Calculated properties

Crystal; Space group; Functional; Shear modulus [GPa]; Young's modulus [GPa]
Ti5Ta3N9 (titanium tantalum nitride); No. 1; r2SCAN; 189; 465